{"compound": "Sn0.375Ge0.625S", "space_group": "Pnma, No. 62", "system": "random alloy", "method": "HSE06", "calculated energy gap [eV]": 1.6}
{"compound": "Al2CuAgS4", "space_group": "I-42m, No. 121", "system": "N_S defect", "method": "HSE06", "remark": "further charges may be stable", "charge-state transition level (-1/0) referenced to the VBM [eV]": 0.71, "charge-state transition level (-1/0) under the CBM [eV]": 1.87}
{"compound": "(11-20)-oriented BiAlCdTe surface", "space_group": "R3m, No. 160", "system": "outermost layer BiAlCdTe, subsurface BiAlCdTe", "method": "r2SCAN+rVV10", "isotropic surface stress f (tensile positive) [N/m]": 0.5}
{"compound": "(131)-oriented NiScSi3 surface", "space_group": "Cmmm, No. 65", "system": "outermost layer NiSi3, subsurface 2 Sc", "method": "r2SCAN", "surface energy σ [J m⁻²]": 1.4}
{"compound": "LaNi2Si2", "space_group": "I4/mmm", "system": "(001) surface, ending in half a plane of La over Si", "method": "r2SCAN", "change in distance of the outermost La atoms from the slab midplane on relaxation [angstrom]": -0.25}
{"compound": "Hf2ZrN", "space_group": "Cmmm", "system": "(110) surface, ending in half a plane of Zr over Hf", "method": "r2SCAN", "WF [eV]": 3.7}
{"compound": "BaGeTeO6", "space_group": "P-6c2", "system": "Ba vacancy, in the growth that favours it most", "method": "r2SCAN with HSE06 band edges", "defect formation energy E^f for a mid-gap Fermi level [eV]": 3.31}
{"compound": "MoP", "space_group": "P-6m2", "system": "dilute V solute", "method": "r2SCAN", "remark": "it replaces Mo", "enthalpy of dissolution per solute atom at saturation [eV]": 0.09, "misfit volume ΔV [Å³ per solute atom]": -2.1}